bare Pnma-NiSi(010) (shortest cell edge along b), I atom (bonded to Si of the surface) of reacted SiH2I2 (split into SiH2 (on Ni and Si), I (on Ni) and I (on Si)), adsorption density 0.89 nm⁻² by r2SCAN ΔSCF on r2SCAN+rVV10 geometries (remark: its lab check passed, but had no case like this; the thin slab distorts; the surface is metastable, as it has a lower form; other products may be lower) => core-level I 3d5/2 binding energy (from the Fermi level, calibrated to one measured line) 619.23 eV
adsorbate-free Ir(111), I atom (bonded to Si, and to Ir of the surface; one of 2 alike) of intact adsorbed SiH2I2, adsorption density 0.98 nm⁻² by PBEsol ΔSCF on r2SCAN+rVV10 geometries (remark: its lab check passed, but had no case like this; at best metastable, as a reacted form is lower) => core-level I 3d5/2 binding energy (from the Fermi level, calibrated to one measured line) 620.44 eV
O(2×2)/Ru(0001) surface with hcp-site O at 1/4 ML coverage, I atom (in ITi; bonded to Ti) of reacted TiI4 (split into ITi (on O and Ru) and 3 × I (on Ru)), adsorption density 0.99 nm⁻² by RPBE ΔSCF on r2SCAN+rVV10 geometries (remark: its lab check passed, but had no case like this; other products may be lower) => core-level I 3d5/2 binding energy (from the Fermi level, calibrated to one measured line) 619.10 eV
bare Rh(111), I atom (bonded to 3 Rh of the surface; one of 2 alike) of reacted SiH2I2 (split into SiH (on Rh), H (on Rh) and 2 × I (on Rh)), coverage 1.01 per nm² by PBEsol ΔSCF on r2SCAN+rVV10 geometries (remark: its lab check passed, but had no case like this; other products may be lower) => core-level I 3d5/2 binding energy (from the Fermi level, calibrated to one measured line) 619.79 eV
OH-terminated amorphous InGaZnO4 (6.9 OH nm⁻²), I atom (bonded to Si; accepting an H bond from O) of intact adsorbed SiH2I2, adsorption density 0.86 nm⁻² by r2SCAN ΔSCF on r2SCAN+rVV10 geometries (remark: its lab check passed, but had no case like this; one small patch, and a learned potential made the glass; the surface is metastable, as it has a lower form; at best metastable, as a reacted form is lower) => core-level I 3d5/2 binding energy (from the vacuum level of the adsorbate-free surface, calibrated to one measured line) 625.41 eV
bare monoclinic-phase ZrO2 (-111) substrate, I atom (in H2ISi; bonded to Si, and to Zr of the surface) of reacted SiH2I2 (split into H2ISi (on O and Zr) and I (on Zr)), adsorption density 0.75 nm⁻² by PBEsol ΔSCF on r2SCAN+rVV10 geometries (remark: its lab check passed, but had no case like this; other products may be lower) => core-level I 3d5/2 binding energy (from the vacuum level of the adsorbate-free surface, calibrated to one measured line) 625.50 eV
bare NiAl (110) substrate, I atom (bonded to Ti, and to Ni of the surface; one of 2 alike) of intact adsorbed TiI4, adsorption density 1.08 nm⁻² by r2SCAN ΔSCF on r2SCAN+rVV10 geometries (remark: its lab check passed, but had no case like this; at best metastable, as a reacted form is lower) => core-level I 3d5/2 binding energy (from the Fermi level, calibrated to one measured line) 619.66 eV
β-Si3N4(0001) (6.0 NH2/nm², 6.0 NH/nm²), I atom (in H7HfIN3Si; bonded to Si) of the adsorbed product of the step Hf-N-H* + SiH2I2 → Hf-N-SiH2I* + HI (earlier: HfCl4 binds at N-H and loses Cl as HCl, then NH3 replaces the grafted group's Cl with NH2, releasing HCl (three times)), adsorption density 0.67 nm⁻² by HSE06 ΔSCF on r2SCAN+rVV10 geometries (remark: its lab check passed, but had no case like this; the product may have lower forms) => core-level I 3d5/2 binding energy (from the vacuum level of the adsorbate-free surface, calibrated to one measured line) 623.95 eV
bare Si(100), with buckled dimers (p(2×2)), I atom (bonded to Si, and to Si of the surface) of intact adsorbed SiH2I2, coverage 0.85 per nm² by PBEsol ΔSCF on r2SCAN+rVV10 geometries (remark: its lab check passed, but had no case like this; at best metastable, as a reacted form is lower) => core-level I 3d5/2 binding energy (from the vacuum level of the adsorbate-free surface, calibrated to one measured line) 625.89 eV
bare Cu(111), I atom (bonded to 3 Cu of the surface; one of 4 alike) of reacted SnI4 (split into I2Sn (on Cu) and 2 × I (on Cu)), coverage 1.14 per nm² by PBEsol ΔSCF on r2SCAN+rVV10 geometries (remark: its lab check passed, but had no case like this; other products may be lower) => core-level I 3d5/2 binding energy (from the Fermi level, calibrated to one measured line) 619.49 eV
bare RuAl(110), I atom (bonded to Hf, and to Al and 2 Ru of the surface; one of 2 alike) of intact adsorbed HfI4, coverage 1.00 per nm² by r2SCAN ΔSCF on r2SCAN+rVV10 geometries (remark: its lab check passed, but had no case like this; partly dissociated, with a bond stretched by over 18%) => core-level I 3d5/2 binding energy (from the Fermi level, calibrated to one measured line) 619.87 eV
surface-hydroxylated (0001) α-Al2O3 (areal density of bridging OH = 15.3 nm⁻²), I atom (in H2ISi; bonded to Si; accepting an H bond from O) of the adsorbed product of the step O-H* + SiH2I2 → O-SiH2I* + HI, adsorption density 0.73 nm⁻² by HSE06 ΔSCF on r2SCAN+rVV10 geometries (remark: its lab check passed, but had no case like this; the product may have lower forms) => core-level I 3d5/2 binding energy (from the vacuum level of the adsorbate-free surface, calibrated to one measured line) 624.28 eV
dehydrated a-SiO2 surface carrying free OH groups (1.4 per nm²) alongside strained, exposed Si atoms, I atom (in HfI4; bonded to Hf, and to Si of the surface) of reacted HfI4 (inserted into a surface Si-O bond), adsorption density 0.69 nm⁻² by r2SCAN ΔSCF on r2SCAN+rVV10 geometries (remark: its lab check passed, but had no case like this; one small patch, and a learned potential made the glass; the surface is metastable, as it has a lower form; other products may be lower) => core-level I 3d5/2 binding energy (from the vacuum level of the adsorbate-free surface, calibrated to one measured line) 626.23 eV
pristine CoSi2(111) terminated by a complete Si–Co–Si triple layer, I atom (bonded to Co and Si of the surface) of reacted HI (split into I (on Co and Si) and H (on Co)), adsorption density 0.91 nm⁻² by r2SCAN ΔSCF on r2SCAN+rVV10 geometries (remark: its lab check passed, but had no case like this; other products may be lower) => core-level I 3d5/2 binding energy (from the Fermi level, calibrated to one measured line) 619.30 eV
adsorbate-free Mo(110), I atom (bonded to 3 Mo of the surface) of reacted HI (split into I (on Mo) and H (on Mo)), adsorption density 0.89 nm⁻² by PBEsol ΔSCF on r2SCAN+rVV10 geometries (remark: its lab check passed, but had no case like this; other products may be lower) => core-level I 3d5/2 binding energy (from the Fermi level, calibrated to one measured line) 620.20 eV
(-111)-oriented monoclinic HfO2 after surface hydroxylation (2.3 × 10¹⁴ terminal and 2.3 × 10¹⁴ bridging OH groups/cm²), I atom (in HHfI2O; bonded to Hf) of the adsorbed product of the step O-HfI3* + H2O → O-HfI2(OH)* + HI (earlier: HfI4 binds at O-H and loses I as HI), adsorption density 0.76 nm⁻² by r2SCAN ΔSCF on r2SCAN+rVV10 geometries (remark: its lab check passed, but had no case like this; the product may have lower forms) => core-level I 3d5/2 binding energy (from the vacuum level of the adsorbate-free surface, calibrated to one measured line) 624.36 eV